Crystal  Space group  System  Method  Remark  Calculated electronic band gap with the voids filled by H atoms [eV]
Er2Rh3Ga  R-3m  element: H  r2SCAN meta-GGA  4f levels left out  0.00